{"compound": "ordinary Si-Si bond near the interface between SiO2 and Si(001) (model 2)", "system": "depth 1.9 Å in Si (interface 1), 2 O + 2 Si coordination", "method": "HISS", "remark": "one site in one model; shallow levels aren't counted", "most stable charge state over the full Si bandgap [e]": 0.00}
{"compound": "a Si dangling bond (backed by two N and one O) with P in place of the Si near the interface of Si4O5N2 on Si(001)", "system": "4.1 Å into the amorphous Si4O5N2 from interface 1", "method": "HISS", "remark": "one site in one model; shallow levels aren't counted; includes a wider rearrangement of the stack", "most stable charge state over the full Si bandgap [e]": 0.00}
{"compound": "Si dangling bond (backed by two Si and one O) with added Br near the interface of HfO2/SiO2 on Si(001)", "system": "0.6 Å inside the Si from interface 1, where its top (001) surface meets SiO2", "method": "HISS", "remark": "one site in one model; shallow levels aren't counted; a lower structure may be missing", "most stable charge state over the full Si bandgap [e]": 0.00}